Computed values

Task: estimate the r²SCAN+rVV10 result for HgFrAs (No. 194).
Answer: colour CIELAB (L*) 63, colour CIELAB (a*) 1, colour CIELAB (b*) -8 and colour CIELAB (C*) 8

Task: estimate the r²SCAN result for InAu₅Ag₄ (No. 123).
Answer: colour CIELAB (L*) 93, colour CIELAB (a*) -2, colour CIELAB (b*) 15 and colour CIELAB (C*) 16